Computed values

| Compound | Symmetry | Method | Bulk modulus [GPa] |
|---|---|---|---|
| LaAuSi | I-4m2 | DFT-PBEsol | 99 |